DFT results

DFT-PBEsol gives cinnabar-type mercury telluride (remark: doubtful) an electron effective mass m* of 0.56 m₀. When HgTe (F-43m) is measured, the electron mass is 0.029 m_e (2e+15 carriers per cm³, bulk).